formula  case  functional  remark  thermodynamic charge-state transition energy (+3/+1) measured from the valence band top of amorphous InGaZn<sub>4</sub>O<sub>7</sub> [eV]
Ti on Zn's site with added H near the interface of amorphous Al2O3 on amorphous InGaZn4O7  2.3 Å into the amorphous InGaZn4O7 from interface 1  HSE  one site in one model; one charge is only metastable; the glass itself may hold the carrier; includes a wider rearrangement of the stack; a lower state of another sort isn't counted; this method missed its lab check  2.50